DFT results

[DFT (r2SCAN)] HfZr3NbN5 (I4mm), (110) surface, 4.5 Å film: DOS near EF (about ±0.2 eV) = 0.472 states/eV per atom
[DFT-LDA] monoclinic HfS2Te2Zr (Cm, monoclinic): DOS near EF (about ±0.2 eV) = 0.131 states/eV per atom
[DFT (r2SCAN)] tetragonal FeNi4Pt4 (I4/mmm, tetragonal): DOS near EF (about ±0.2 eV) = 0.614 states/eV per atom, spin polarization near the Fermi level = -51.38 %, maximum site-projected spin moment = 3.364 μ_B
[DFT (PBEsol)] TiCoPtGa (I-4m2), (100) surface, 9.6 Å film: DOS near EF (about ±0.2 eV) = 0.716 states/eV per atom
[BLYP] Fe3Sn, (10-10) slab, with a thickness of about 9 Å: DOS near EF (about ±0.2 eV) = 0.752 states/eV per atom, spin polarization near the Fermi level = -21.17 %, maximum site-projected spin moment = 2.537 μ_B
[r2SCAN+SOC] tetragonal B2CIr2La(100) slab (I4/mmm, tetragonal), 9.6 Å thick film: DOS near EF (about ±0.2 eV) = 0.391 states/eV per atom
[DFT-LDA] hexagonal Cu2SnSr(11-20) slab (P63/mmc, hexagonal), 8.8 Å thick film: DOS near EF (about ±0.2 eV) = 0.453 states/eV per atom
[DFT (r2SCAN)] monoclinic Ca3NiPd(010) slab (P21/m, monoclinic), 4.2 Å thick film: DOS near EF (about ±0.2 eV) = 0.598 states/eV per atom
[DFT-LDA] brucite-type CoH2O2, atomically thin sheet, 2-layer stack: DOS near EF (about ±0.2 eV) = 0.867 states/eV per atom, spin polarization near the Fermi level = -99.99 %, maximum site-projected spin moment = 2.522 μ_B
[DFT-LDA] trigonal LiSe2Zr(11-20) slab (P-3m1, trigonal), 11.0 Å thick film: DOS near EF (about ±0.2 eV) = 0.493 states/eV per atom
[DFT (r2SCAN)] PdAuIn2 (Fm-3m), (110) surface, 11.7 Å film (remark: doubtful): DOS near EF (about ±0.2 eV) = 0.301 states/eV per atom
[DFT-LDA] tetragonal MgSr2Zn(110) slab (P4/mmm, tetragonal), 8.2 Å thick film (remark: doubtful): DOS near EF (about ±0.2 eV) = 1.048 states/eV per atom
[DFT (PBEsol)] tetragonal MgScY2(110) slab (P4/mmm, tetragonal), 9.9 Å thick film: DOS near EF (about ±0.2 eV) = 1.768 states/eV per atom
[rev-vdW-DF2] Sn2Se3 (P-3m1), sheet, 1 layer: DOS near EF (about ±0.2 eV) = 0.388 states/eV per atom
[DFT (r2SCAN)] AgCuLa2, (110) slab, t ≈ 8 Å, outermost Ag atoms replaced with Au (remark: doubtful): DOS near EF (about ±0.2 eV) = 0.941 states/eV per atom
[DFT-LDA] monoclinic PtSe2TaTe2 (Pm, monoclinic), atomically thin sheet, 1-layer-thick film (remark: doubtful: the average over energy may be far from the value at the Fermi level itself, and can even change the other way): DOS near EF (about ±0.2 eV) = 0.597 states/eV per atom
[hybrid DFT (HSE06)] tetragonal CoPdZr4(101) slab (P4/mcc, tetragonal), 6.2 Å thick film: DOS near EF (about ±0.2 eV) = 0.701 states/eV per atom
[DFT (r2SCAN)] AsTiZr, (100) slab, t ≈ 8 Å, outermost Ti atoms replaced with Ta: DOS near EF (about ±0.2 eV) = 0.727 states/eV per atom
[hybrid DFT (HSE06)] orthorhombic Ag2Te3(010) slab (Immm, orthorhombic), 4.3 Å thick film: DOS near EF (about ±0.2 eV) = 0.324 states/eV per atom
[HSEsol] Nb4AuSiC2 (P-6m2): DOS near EF (about ±0.2 eV) = 0.357 states/eV per atom
[HSE12] Rh2Pt (I4/mmm), (110) surface, 9.5 Å film: DOS near EF (about ±0.2 eV) = 0.826 states/eV per atom
[GAM] WRh2Co, (100) film, about 8 Å thick ({0001} on the underlying hexagonal axes), with Mo for the outermost Co: DOS near EF (about ±0.2 eV) = 0.974 states/eV per atom, spin polarization near the Fermi level = -7.00 %, maximum site-projected spin moment = 1.308 μ_B
[DFT (r2SCAN)] tetragonal CoFe4Pt3(100) slab (I4/mmm, tetragonal), 5.6 Å thick film: DOS near EF (about ±0.2 eV) = 0.827 states/eV per atom, spin polarization near the Fermi level = -58.07 %, maximum site-projected spin moment = 3.396 μ_B
[r2SCAN+rVV10] tetragonal PdTi5 (P4/mmm, tetragonal): DOS near EF (about ±0.2 eV) = 1.145 states/eV per atom